Calculated properties

HSE06 on r2SCAN geometries predicts that an O atom (bonded to 3 In and 1 Ga; 3.47 Å from the defect) at an O vacancy holding two H (charge 0; as two H on metals; the missing O was bonded to 1 In, 1 Ga and 1 Zn; nearest metals Ga at 1.9 Å, Zn at 2.3 Å, In at 2.5 Å, Ga at 2.8 Å and Ga at 3.1 Å) in amorphous InGaZnO4 (remark: such values missed their lab check; a learned potential made the glass; includes a lasting rearrangement of the glass; the sign means little, as η is near 1) has a NQCC C_Q for ¹⁷O of -2.38 MHz.